Calculated properties

Q: What does dielectric-dependent range-separated hybrid r2SCAN give for Re_Mo+V_S defect complex in free-standing 2H-MoS2 single layer?
A: The lowest-energy charge state for a mid-gap Fermi level is 0.00 e, the highest stable charge state is 1 e and the q_min (stable charge states) is -1 e.

Task: estimate the rev-vdW-DF2 result for an adatom of Sb on free-standing monolayer 2H-WSe2.
Answer: lowest-energy charge state for a mid-gap Fermi level 0.00 e

Task: estimate the hybrid DFT (HSE06) result for substitutional S on the W site in freestanding 2H-WS2 monolayer.
Answer: lowest-energy charge state for a mid-gap Fermi level 0.00 e, highest stable charge state 1 e and q_min (stable charge states) -1 e